Computed values

Compound, Space group, System, Theory, Remark, Calculated Eg^dir [eV]
LiCaGaAs₂, P3m1, -2.4% (0001) biaxial strain, DFT (r2SCAN), doubtful: the gap is so narrow that the bands may be crossed or inverted, 0.108
Tl₂SnGeCl₆, Pm, -, PBE0@PBE, -, 4.510
SrCaSnZrO6, F-43m, -, MS2, -, 4.348
CH, P3̄m1, +4.5% [112̄0]/[11̄00] shear strain, HSE06@PBE, "doubtful: differences from other cells or methods may come from unequal k-meshes, smearings or other settings", 4.602